Simulation summary

With PBEsol on HSE06 geometries, we obtain for a defect pair of a substitutional Ge atom and H at an interstitial site in c-Si (charge 0, spin 1/2, about C3v symmetry, nucleus: Si with 1 H at 1.58 Å and 3 Si at 2.32 Å, 3.29 Å from the atom with the most spin) (remark: this charge is never the stable one; probably depends on the cell's size; the isotropic part lacks core polarization) a Si-29 contact hyperfine constant of -59.7 MHz and a silicon-29 dipolar hyperfine coupling constant (A∥ − A_iso)/2 of -13.9 MHz.